Simulation summary

Sc2PdAl (space group #123) | r²SCAN | interband ε2 at 0.5 eV: 33 | interband ε2 at 0.75 eV: 35 | interband ε2 at 1 eV: 38 | interband ε2 at 1.25 eV: 30 | interband ε2 at 1.5 eV: 20 | interband ε2 at 2 eV: 16
La3Al2Ge4 (space group #12) | r²SCAN | interband ε2 at 0.5 eV: 66 | interband ε2 at 0.75 eV: 39 | interband ε2 at 1 eV: 28 | interband ε2 at 1.25 eV: 24 | interband ε2 at 1.5 eV: 24 | interband ε2 at 2 eV: 21
Sc2Rh2Ga3Al (space group #8) | r²SCAN | interband ε2 at 0.5 eV: 55 | interband ε2 at 0.75 eV: 43 | interband ε2 at 1 eV: 26 | interband ε2 at 1.25 eV: 19 | interband ε2 at 1.5 eV: 21 | interband ε2 at 2 eV: 15
Pt5CuSi (space group #123) | r²SCAN | interband ε2 at 3 eV: 12 | interband ε2 at 5 eV: 5.8
Pd6Cu5In (space group Cmmm) | r²SCAN | interband ε2 at 0.5 eV: 22 | interband ε2 at 0.75 eV: 25 | interband ε2 at 1 eV: 36 | interband ε2 at 1.25 eV: 33 | interband ε2 at 1.5 eV: 29 | interband ε2 at 2 eV: 17
Sr2MgIn2 (space group #12) | r²SCAN | interband ε2 at 0.5 eV: 44 | interband ε2 at 0.75 eV: 23 | interband ε2 at 1 eV: 20 | interband ε2 at 1.25 eV: 23 | interband ε2 at 1.5 eV: 23 | interband ε2 at 2 eV: 15
CaLaRu2Si4 (space group #6) | r²SCAN | interband ε2 at 3 eV: 14 | interband ε2 at 5 eV: 8.3
YCu3Ga2 (space group #65) | r²SCAN | interband ε2 at 3 eV: 11 | interband ε2 at 5 eV: 8.4